First-principles data

| formula | case | functional | remark | result |
|---|---|---|---|---|
| Q³ α-cristobalite SiO₂(101) surface (4.9 SiOH nm⁻²) | band of the O-H stretch of OH bonded to Si (one mode per cell) at the reacting site before the step Ta-O-H* + HfCl4 → Ta-O-HfCl3* + HCl (earlier: TaCl5 binds at O-H and loses Cl as HCl, then H2O replaces the grafted group's Cl with OH, releasing HCl (four times)), computational cell 1.6 nm² in area | rev-vdW-DF2 | - | average interatomic distance in the bonds that stretch 0.975 Å |
| amorphous Si3N4 with 4.3 NH2 and 4.3 NH per nm² | band of the antisymmetric N-H stretch of weakly hydrogen-bonded NH2 bonded to Hf and Si (one mode per cell) at the reacting site after the step N-H* + HfCl4 → N-HfCl3* + HCl, 1.2 nm² cell | r²SCAN+rVV10 | one small patch, and a learned potential made the glass; the product may have lower forms | average interatomic distance in the bonds that stretch 1.016 Å; bond-projected interatomic force constant in Cartesian coordinates 40.1 eV/Å²; HB length (H...N) 2.32 Å |
| a-InGaZnO₄ with 6.9 surface OH sites per nm² | band of the Ga-O stretch of OH bonded to Ga (mixed with the Al-C stretch of CH3 bonded to Al; the higher in wavenumber of 2 such; 2 modes per cell) at the reacting site after the step O-H* + O-AlMe2* → (O)2AlMe* + CH4 (earlier: AlMe3 monomer binds at O-H and loses Me as CH4), computational cell 1.2 nm² in area | r²SCAN+rVV10 | one small patch, and a learned potential made the glass; the product may have lower forms | average interatomic distance in the bonds that stretch 1.781 Å |
| bare Cu(110) surface | band of the Mo-O stretch of O bonded to two Cu and Mo (one mode per cell) at the reacting site after the step MoO2Cl2 → MoO2Cl* + Cl*, computational cell 1.1 nm² in area | DFT (PBEsol) | the product may have lower forms | average interatomic distance in the bonds that stretch 1.809 Å |
| Ge(100)-(2×1), with one SH and one H on each dimer, and every SH on the same side of the row | band of the Mo-S stretch of S bonded to Ge and Mo (one mode per cell) at the reacting site after the step S-H* + MoO2Cl2 → S-MoO2Cl* + HCl, 1.3 nm² cell | DFT (PBEsol) | the product may have lower forms | average interatomic distance in the bonds that stretch 2.257 Å |
| hydroxyl-covered (0001) face of alpha-Al₂O₃ with 15.3 bridged OH groups/nm² | band of the antisymmetric Al-O stretch of OH bonded to three Al (mixed with the skeletal bend at Al bonded to six O; one mode per cell) at the reacting site after the step O-SiMe3* + AlMe3 → O-AlMe2* + SiMe4 (earlier: SiMe3(NMe2) binds at O-H and loses NMe2 as HNMe2), computational cell 1.4 nm² in area | r²SCAN+rVV10 | the product may have lower forms | average interatomic distance in the bonds that stretch 1.886 Å; bond-projected interatomic force constant in Cartesian coordinates 5.9 eV/Å² |
| otherwise hydrogen-covered silicon (110) face | band of the Si-Cl stretch of Cl bonded to Si (mixed with the motion of the slab's own bonds; one mode per cell) at the reacting site after the step GaCl3(g) → GaCl2* + Cl* (at two bonded surface atoms (bare Si and bare Si)), computational cell 1.3 nm² in area | DFT (PBEsol) | the product may have lower forms | average interatomic distance in the bonds that stretch 2.094 Å |
| bare Ru(0001) surface | band of the symmetric Ta-Cl stretch of Cl bonded to Ru and Ta (mixed with the Ru-Cl stretch of Cl bonded to Ru and Ta; one mode per cell) at the reacting site after the step TaCl5 → TaCl4* + Cl*, computational cell 1.0 nm² in area | DFT (PBEsol) | the product may have lower forms | average interatomic distance in the bonds that stretch 2.425 Å |
| OH-terminated monoclinic HfO₂(001) (7.6 bridging OH nm⁻²) | band of the O-H stretch of OH bonded to two Hf (the higher in wavenumber of 2 such; one mode per cell) at the reacting site after the step O-H* + O-MoO2Cl* → (O)2MoO2* + HCl (earlier: MoO2Cl2 binds at O-H and loses Cl as HCl), computational cell 1.1 nm² in area | r²SCAN+rVV10 | the product may have lower forms | average interatomic distance in the bonds that stretch 0.959 Å; bond-projected interatomic force constant in Cartesian coordinates 50.4 eV/Å² |
| bare Mo(110) surface | band of the antisymmetric C-H stretch of CH3 bonded to Mo and Si (2 modes per cell) at the reacting site before the step Cl* + SiMe3* → SiMe3Cl (earlier: SiMe3Cl dissociates at its bond to Cl), computational cell 1.1 nm² in area | r²SCAN+rVV10 | - | average interatomic distance in the bonds that stretch 1.094 Å; bond-projected interatomic force constant in Cartesian coordinates 30.3 eV/Å² |
| AlN(101̄0) fully covered with Al–NH₂ and N–H groups (one adsorbate per top-layer Al or N) | band of the N-H stretch of weakly hydrogen-bonded NH bonded to Al and Hf (one mode per cell) at the reacting site after the step N-H* + Hf(NEtMe)4 → N-Hf(NEtMe)3* + HNEtMe, computational cell 0.9 nm² in area | r²SCAN+rVV10 | the product may have lower forms | average interatomic distance in the bonds that stretch 1.024 Å; HB length (H...N) 2.50 Å |
| bare Ir(111) surface | band of the antisymmetric C-H stretch of CH3 bonded to N (the 2nd highest in wavenumber of 3 such; 8 modes per cell) at the reacting site after the step Hf(NMe2)4 → Hf(NMe2)3* + NMe2*, computational cell 1.0 nm² in area | rev-vdW-DF2 | the product may have lower forms | average interatomic distance in the bonds that stretch 1.106 Å |